First-principles data

1. La2NiPt4Si3 [P-4m2, No. 115]: r2SCAN number of electrons in occupied 5d states per Pt atom 8.9, occupied Pt 5d band center relative to the Fermi level -4.06 eV, number of electrons in occupied 3p states per Si atom 2.9, occupied Si 3p band center relative to the Fermi level -3.93 eV
2. ScCoGe [Pnma, No. 62]: r2SCAN electric field gradient (EFG) V_zz at scandium nuclei -2.10 ×10²¹ V/m², η_Q(Sc) 0.51, absolute value of eQV_zz/h at the scandium nucleus 11.2 MHz, highest pure quadrupole resonance frequency of scandium 2.33 MHz, electric field gradient (EFG) V_zz at cobalt nuclei -5.37 ×10²¹ V/m², η_Q(Co) 0.69
3. Ir3InAl2 [P4/mmm], 193Ir Mössbauer spectrum: r2SCAN mean isomer shift δ with respect to metallic iridium -0.72 mm/s
4. Ca8P2N3 [C2/m, No. 12]: r2SCAN normalized volume derivative of the magnetic moment, (V/M)(dM/dV) 0.04, B 51.2 GPa